DFT results

According to rVV10, Ru2Co5Cu5 (space group P3m1) has a D(E) averaged from about 0.4 eV below to about 0.4 eV above EF of 0.913 states/eV per atom, a spin polarisation in the vicinity of the Fermi level of -21.20 % and a max. atomic spin moment ms of 1.635 μ_B.
According to rev-vdW-DF2, the (100) surface of HfTi2Ga2 (space group P4/mbm) (10.8 Å film) (remark: doubtful: it includes the strain energy of another functional's geometry) has a specific surface energy of 2.2 J/m².
At the DFT (PBEsol) level, the (010) surface of Ti6O (space group Cmmm) (8.1 Å film) shows a vacuum work function of 3.6 eV.
At the DFT (PBEsol) level, K2PdNiH6 (space group P-3m1, trigonal) shows a D(E) averaged from about 0.4 eV below to about 0.4 eV above EF of 0.112 states/eV per atom.